First-principles data

Within r²SCAN, AgZn₃ in Imm2 is found to have an average volume of silver atoms by Bader partitioning of 17.3 Å3 and an average volume of zinc atoms by Bader partitioning of 14.0 Å3.
Mn₅Co₆Sb in Immm was studied in r²SCAN, where its average volume of manganese atoms by Bader partitioning equals 10.7 Å3, its average volume of cobalt atoms by Bader partitioning equals 12.5 Å3 and its average volume of antimony atoms by Bader partitioning equals 16.7 Å3.
Na3MnZr2Se6 in C2/m was studied in r²SCAN, where its average volume of sodium atoms by Bader partitioning equals 9.3 Å3, its average volume of manganese atoms by Bader partitioning equals 12.6 Å3, its average volume of zirconium atoms by Bader partitioning equals 14.0 Å3 and its average volume of selenium atoms by Bader partitioning equals 34.2 Å3.
Within r²SCAN, Sc₅Rh₄Pd in P4/mmm is found to have an average volume of scandium atoms by Bader partitioning of 10.2 Å3, an average volume of rhodium atoms by Bader partitioning of 23.3 Å3 and an average volume of palladium atoms by Bader partitioning of 23.6 Å3.
LaCe₂AcN₄ in P2/m was studied in r²SCAN, where its average volume of lanthanum atoms by Bader partitioning equals 20.4 Å3, its average volume of cerium atoms by Bader partitioning equals 18.2 Å3, its average volume of actinium atoms by Bader partitioning equals 22.8 Å3 and its average volume of nitrogen atoms by Bader partitioning equals 15.9 Å3.
Within r²SCAN+rVV10, Ag₂HgSeCl₂ in Cmc2₁ is found to have an average volume of silver atoms by Bader partitioning of 20.8 Å3, an average volume of mercury atoms by Bader partitioning of 23.5 Å3, an average volume of selenium atoms by Bader partitioning of 26.7 Å3 and an average volume of chlorine atoms by Bader partitioning of 25.7 Å3.
KLiInCl₃ in P2₁/m was studied in r²SCAN+rVV10, where its average volume of potassium atoms by Bader partitioning equals 20.6 Å3, its average volume of lithium atoms by Bader partitioning equals 3.6 Å3, its average volume of indium atoms by Bader partitioning equals 33.6 Å3 and its average volume of chlorine atoms by Bader partitioning equals 34.1 Å3.
SrTl in Pm3̄m was studied in r²SCAN, where its average volume of strontium atoms by Bader partitioning equals 22.0 Å3 and its average volume of thallium atoms by Bader partitioning equals 45.2 Å3.
La₄IrTeS₂ in P2/m was studied in r²SCAN+rVV10, where its average volume of lanthanum atoms by Bader partitioning equals 22.8 Å3, its average volume of iridium atoms by Bader partitioning equals 35.0 Å3, its average volume of tellurium atoms by Bader partitioning equals 38.6 Å3 and its average volume of sulfur atoms by Bader partitioning equals 29.9 Å3.
thulium trihydride in P3̄c1 was studied in r²SCAN, where its average volume of thulium atoms by Bader partitioning equals 13.4 Å3 and its average volume of hydrogen atoms by Bader partitioning equals 7.4 Å3.
PbPdSi(P₂O₇)₂ in P2₁/m was studied in r²SCAN, where its average volume of lead atoms by Bader partitioning equals 21.7 Å3, its average volume of palladium atoms by Bader partitioning equals 18.1 Å3, its average volume of silicon atoms by Bader partitioning equals 2.4 Å3, its average volume of phosphorus atoms by Bader partitioning equals 2.8 Å3 and its average volume of oxygen atoms by Bader partitioning equals 14.1 Å3.
Within r²SCAN, Ba3V4O13 in C2/c is found to have an average volume of barium atoms by Bader partitioning of 24.7 Å3, an average volume of vanadium atoms by Bader partitioning of 7.8 Å3 and an average volume of oxygen atoms by Bader partitioning of 17.8 Å3.
Within r²SCAN, LaYFe₂Si₄ in Pm is found to have an average volume of lanthanum atoms by Bader partitioning of 20.6 Å3, an average volume of yttrium atoms by Bader partitioning of 15.4 Å3, an average volume of iron atoms by Bader partitioning of 14.1 Å3 and an average volume of silicon atoms by Bader partitioning of 18.8 Å3.
Within r²SCAN+U, CdCoP₄O₁₂ in C2/c is found to have an average volume of cadmium atoms by Bader partitioning of 14.2 Å3, an average volume of cobalt atoms by Bader partitioning of 9.1 Å3, an average volume of phosphorus atoms by Bader partitioning of 2.9 Å3 and an average volume of oxygen atoms by Bader partitioning of 15.7 Å3.
Within r²SCAN+rVV10, Na₂ZnGe₂Se₆ in I4/mcm is found to have an average volume of sodium atoms by Bader partitioning of 10.8 Å3, an average volume of zinc atoms by Bader partitioning of 14.3 Å3, an average volume of germanium atoms by Bader partitioning of 14.8 Å3 and an average volume of selenium atoms by Bader partitioning of 35.4 Å3.
Within r²SCAN+rVV10, C₇H₅F₂NO in P2₁/c is found to have an average volume of carbon atoms by Bader partitioning of 9.4 Å3, an average volume of hydrogen atoms by Bader partitioning of 4.5 Å3, an average volume of oxygen atoms by Bader partitioning of 16.3 Å3, an average volume of nitrogen atoms by Bader partitioning of 16.5 Å3 and an average volume of fluorine atoms by Bader partitioning of 14.7 Å3.